Computed values

According to r²SCAN, Pb2VO2F5 (P-1, triclinic) has a me* of 6.20 m_0.

At the r²SCAN+rVV10 level, ordered Cs0.5K1.5NaSb (P3m1, trigonal) shows a me* of 0.18 m_0.

At the r²SCAN level, ordered Mg0.5Zn0.5Co2S4 (F-43m, cubic) shows a me* of 0.84 m_0.

At the r²SCAN level, AgSn4(PO4)6 (P-1, triclinic) shows a me* of 5.50 m_0.

At the r²SCAN+U+rVV10 level, MnCl2 (P-3m1, trigonal) shows a me* of 1.80 m_0.

At the r²SCAN level, LiPbGaF6 (P312, trigonal) shows a me* of 0.80 m_0.

According to r²SCAN, CaGeO3 (P-1, triclinic) has a me* of 0.46 m_0.

According to r²SCAN, Ba6Gd2W3O18 (R-3m, rhombohedral) has a me* of 1.70 m_0.

According to r²SCAN, CuWO3F2 (P21/m, monoclinic) has a me* of 20.00 m_0.

At the r²SCAN level, Cs2RbAu3 (P4/mmm, tetragonal) shows a me* of 0.27 m_0.

According to r²SCAN, RbAg3Cd(CN)6 (P312, trigonal) has a me* of 0.70 m_0.

At the r²SCAN level, HfFeRhAl (F-43m, cubic) shows a me* of 0.93 m_0.